near-interfacial V_O in an amorphous SiO2/InGaZnO4 bilayer, both layers amorphous, distance to interface 1 = 0.8 Å, in a-InGaZnO4, nearest neighbors 1 × Ga, 1 × In, 1 × Si | HSE06 (remark: one site in one model; one charge is only metastable; a lower structure may be missing; this method missed its lab check; includes rebonding) | ε_vert(+1→+2) − E_VBM(a-InGaZnO4) 1.38 eV | reorganization energy in the final charge state, q = +1 → +2 2.40 eV | ΔQ = (Σ m_i ΔR_i²)^½ between charge states +2 and +1 15.4 amu^½ Å